{"compound": "In-terminated InP(001) capped with Al2O3", "system": "O atom (bonded to 1 P at 1.70 Å and 2 Al at 1.93 to 1.94 Å; bonded to the added P; 0.9 Å into the amorphous Al2O3 from the interface) at P on In's site (charge 0; 0.4 Å into the InP from the interface) in a stack", "method": "DFT-HSE06", "remark": "one small model of the interface; this charge may be bound only by the small cell", "IAO atomic charge of oxygen in the electronic ground state [e]": -0.81}
{"compound": "amorphous Al2O3 on amorphous InGa3Zn2O8", "system": "O atom (bonded to 2 Al at 1.76 to 1.86 Å and 1 Ga at 1.83 Å; 3.3 Å from the defect's centre; 0.1 Å into the amorphous Al2O3 from the interface) at an O vacancy with added NH (charge 0; 0.6 Å into the amorphous Al2O3 from the interface) in a stack", "method": "DFT-HSE06", "remark": "one small model of the interface; includes a wider rearrangement of the stack", "IAO atomic charge of oxygen in the electronic ground state [e]": -0.88}
{"compound": "SiO2 on polar Al0.25Ga0.75N surfaces", "system": "O atom (bonded to 1 Si at 1.58 Å and 1 Ga at 1.80 Å with an angle of 124°; 3.1 Å from the defect's centre; 1.4 Å into the amorphous SiO2 from the interface at the N face (000-1) of Al0.25Ga0.75N) at an N dangling bond (backed by two Ga and one Al) with O in place of the N (charge 0; 1.1 Å into the Al0.25Ga0.75N from the interface at the N face (000-1) of Al0.25Ga0.75N) in a stack", "method": "DFT-HSE06", "remark": "one small model of the interface", "IAO atomic charge of oxygen in the electronic ground state [e]": -0.86}
{"compound": "amorphous HfO2 on amorphous In3GaZn2O8", "system": "added O atom (bonded to 3 Hf at 2.13 to 2.23 Å; 2.8 Å into the amorphous HfO2 from the interface) at interstitial O (charge 0; 2.8 Å into the amorphous HfO2 from the interface) in a stack", "method": "DFT-HSE06", "remark": "one small model of the interface; includes a wider rearrangement of the stack; atoms move off their sites", "IAO atomic charge of oxygen in the electronic ground state [e]": -0.83}
{"compound": "SiO2 on the polar faces of 4H-SiC", "system": "O atom (bonded to 2 Si at 1.59 to 1.64 Å with an angle of 168°; 2.8 Å from the defect's centre; 2.6 Å into the amorphous SiO2 from the interface at the Si face (0001) of 4H-SiC) at a Si dangling bond (backed by three C) with added SH (charge 0; 0.8 Å into the amorphous SiO2 from the interface at the Si face (0001) of 4H-SiC) in a stack", "method": "DFT-HSE06", "remark": "one small model of the interface", "IAO atomic charge of oxygen in the electronic ground state [e]": -0.93}
{"compound": "amorphous Al2O3 on amorphous SiO2", "system": "added O atom (bonded to 1 O at 1.30 Å and 1 Al at 1.82 Å with an angle of 119°; 0.1 Å into the amorphous Al2O3 from the interface) at interstitial O (charge +1; spin moment 1 μB; 0.1 Å into the amorphous Al2O3 from the interface) in a stack", "method": "DFT-HSE06", "remark": "one small model of the interface; a lower structure may be missing", "IAO atomic charge of oxygen in the electronic ground state [e]": -0.20}
{"compound": "HfO2/SiO2 on Si(001)", "system": "O atom (bonded to 2 Si at 1.60 Å with an angle of 152°; 2.6 Å from the defect's centre; 2.9 Å into the amorphous SiO2 from the SiO2/HfO2 interface nearest the channel's upper face) at interstitial O (charge 0; 1.1 Å into the amorphous SiO2 from the Si/SiO2 interface at the channel's upper face) in a stack", "method": "DFT-HSE06", "remark": "one small model of the interface; atoms move off their sites", "IAO atomic charge of oxygen in the electronic ground state [e]": -0.92}
{"compound": "o-Hf0.5Zr0.5O2(100) on a-SiO2", "system": "O atom (bonded to 1 Si at 1.61 Å, 1 Zr at 2.16 Å and 1 Hf at 2.60 Å; 3.0 Å from the defect's centre; 0.3 Å into the amorphous SiO2 from the interface) at an O vacancy with added Cl (charge -1; 0.6 Å into the orthorhombic Hf0.5Zr0.5O2 from the interface) in a stack", "method": "DFT-HSE06", "remark": "one small model of the interface; the alloy is an ordered stand-in", "IAO atomic charge of oxygen in the electronic ground state [e]": -0.89}
{"compound": "monoclinic HfO2(001) on amorphous SiO2", "system": "O atom (bonded to 1 Si at 1.59 Å and 1 Hf at 1.99 Å with an angle of 141°; 4.6 Å from the defect's centre; 1.3 Å into the amorphous SiO2 from the interface) at an O vacancy (charge -1; spin moment 1 μB; 0.6 Å into the amorphous SiO2 from the interface) in a stack", "method": "DFT-HSE06", "remark": "one small model of the interface", "IAO atomic charge of oxygen in the electronic ground state [e]": -0.85}
{"compound": "a-Al2O3/(-201) β-Ga2O3 heterostructure", "system": "O atom (bonded to 3 Al at 1.77 to 1.83 Å; 4.0 Å from the defect's centre; 3.0 Å into the amorphous Al2O3 from the interface) at an O vacancy (charge +2; 2.6 Å into the amorphous Al2O3 from the interface) in a stack", "method": "DFT-HSE06", "remark": "one small model of the interface; the glass has partly ordered; includes a wider rearrangement of the stack", "IAO atomic charge of oxygen in the electronic ground state [e]": -0.89}
{"compound": "non-crystalline HfO2 layer over a non-crystalline InGaZn4O7 underlayer", "system": "O atom (bonded to 1 O at 1.44 Å, 1 In at 2.13 Å and 1 Hf at 2.34 Å; bonded to the added In; 1.3 Å into the amorphous HfO2 from the interface) at In on Hf's site (charge +1; 0.6 Å into the amorphous HfO2 from the interface) in a stack", "method": "DFT-HSE06", "remark": "one small model of the interface; includes a wider rearrangement of the stack", "IAO atomic charge of oxygen in the electronic ground state [e]": -0.48}